Simulation summary

IrPtSi2(100) in Pmn21, no. 31, 3.5 Å film
functional: PBEsol
surface energy: 1.70 J/m2

La3ScIn2(10-10) in P-3m1, no. 164, 19.2 Å film
functional: PET-MAD-S 1.6 (machine-learned potential)
surface energy: 0.96 J/m2

B2 CsCl(110), 8.4 Å film
functional: LDA
surface energy: 0.24 J/m2

InGaO3 II(10-10), 8.6 Å film
functional: SevenNet-0 (machine-learned potential)
surface energy: 0.78 J/m2

CuPt-ordered Ga0.5Al0.5As(11-20), 6.1 Å film
functional: PBE
surface energy: 0.68 J/m2

Na4SSe in P4/mmm, (101) surface, 15.3 Å film
functional: AM05
surface energy: 0.24 J/m2

CuPt-ordered InAs0.5Sb0.5(11-20), 4.5 Å film
functional: PBE
remark: doubtful: it includes the strain energy of another functional's geometry
surface energy: 0.32 J/m2

L21 MnAu2Al(110), 6.8 Å film
functional: PBE
surface energy: 0.96 J/m2

antifluorite Li2Se in Fm-3m, (111) surface, 13.7 Å film
functional: PBEsol+D3
surface energy: 0.59 J/m2

Cu(001), 8.9 Å film
functional: PW91
surface energy: 1.76 J/m2
experiment: Cu (Fm-3m): mean surface energy 1.725 J/m² (crystal-vapor)

PbZnSSe in P63mc, (10-10) surface, 3.4 Å film
functional: PET-MAD-S 1.6 (machine-learned potential)
surface energy: 0.29 J/m2

L10 NiPt in P4/mmm, (101) surface, 17.4 Å film
functional: revPBE
remark: doubtful: it includes the strain energy of another functional's geometry
surface energy: 1.48 J/m2

In2AlAs3(100) in I-4m2, no. 119, 6.3 Å film
functional: PBEsol
surface energy: 0.67 J/m2

ordered Al0.5Ga0.5N(11-20) in P3m1, no. 156, 9.5 Å film
functional: PBE
surface energy: 1.90 J/m2

TiBrCl in P4/nmm, (100) surface, 11.5 Å film
functional: PBE
surface energy: 0.10 J/m2

ordered SnSe0.5Te0.5(11-20) in R-3m, no. 166, 6.6 Å film
functional: PET-OMAD-S (machine-learned potential)
surface energy: 0.54 J/m2

MnFeAl2Sn2(001) in P-4m2, no. 115, 6.0 Å film
functional: PBEsol
surface energy: 1.02 J/m2

CoSn2 in I4/mcm, (101) surface, 4.1 Å film
functional: r2SCAN
surface energy: 0.83 J/m2

SrSi2 in P4132, (001) surface, 9.7 Å film
functional: PBE
remark: doubtful: it includes the strain energy of another functional's geometry
surface energy: 0.87 J/m2

3R-CuInO2(11-20), 9.9 Å film
functional: revPBE
remark: doubtful: it includes the strain energy of another functional's geometry
surface energy: 0.82 J/m2

Co2Sb(100) in P4/nmm, no. 129, 5.6 Å film
functional: PET-OMat-S (machine-learned potential)
surface energy: 1.21 J/m2

Pb5S4Se in C2/m, (010) surface, 4.3 Å film
functional: PBE
surface energy: 0.17 J/m2

alpha-quartz GeO2 in P3121, (0001) surface, 5.6 Å film
functional: LDA
surface energy: 1.98 J/m2

WAs2(100) in C2/m, no. 12, 16.0 Å film
functional: CHGNet 0.3.0 (machine-learned potential)
surface energy: 0.65 J/m2